Simulation summary

crystal, space group, theory, shear elastic modulus [GPa], Young's modulus [GPa]
Zr₁₅MnSi₁₆, "C2, #5", LDA, 95, 237
IrAl2, Pnma, r²SCAN, 88, 227